DFT results

Ga₃Al₃As₂P₄ (space group Cm) by GFN1-xTB (tight binding) => GH 34.41 GPa, Young's modulus E in the Hill approximation 87.30 GPa, highest phonon frequency at q = 0 for the cell used in the calculation 398.7 cm⁻¹, enthalpy of mixing ΔH_mix from the P1 end members GaAlAs₂ and GaAlP₂ -20.31 meV atom⁻¹, Hill-averaged Poisson ratio 0.269, Vickers hardness (empirical model) 5.196 GPa
Zn6Se2STe3 (space group P31m) by PET-MAD-S 1.6 (machine-learned potential) => GH 26.42 GPa, Young's modulus E in the Hill approximation 68.22 GPa, highest phonon frequency at q = 0 for the cell used in the calculation 289.3 cm⁻¹, enthalpy of mixing ΔH_mix from the P3m1 end members Zn₂SeTe and Zn₂STe -1.023 meV atom⁻¹